DFT results

Compound & System & Functional & Remark & Gallium-71 quadrupolar coupling C_Q [MHz] & Quadrupolar asymmetry parameter η$_{Q}$ \\
\hline
amorphous InGaZnO$_{4}$ (a-InGaZnO$_{4}$) & Ga atom (with a share of the trapped electrons; neighbours O at 1.86, 1.88 and 1.97 Å; nearest metal Zn at 2.32 Å; 2.62 Å from the defect) at an O vacancy holding one H (charge -1; as H on metal; the missing O was bonded to 1 Ga and 2 Zn; nearest metals Zn at 1.9 Å, Ga at 2.0 Å, Zn at 2.1 Å, Ga at 2.6 Å and Zn at 2.9 Å) & LAK on r2SCAN geometries & such values missed their lab check; a learned potential made the glass; metals trap two of the electrons, and in HSE06 such forms are almost never as stable as charge +1; includes a lasting rearrangement of the glass & -26.4 & 0.81 \\